Computed values

compound  system  functional  remark  E_form, charge state -1 [eV]
one H atom captured in an O vacancy in a-InGaZnO_x (In:Ga:Zn = 3:2:1)  mean over sites, E_F = E_c, versus ½O₂ and ½H₂  DD-PBE0  a learned potential made the glass; not checked against measurements; some of its traps are shallow in r2SCAN, and may ionise in a larger cell  4.23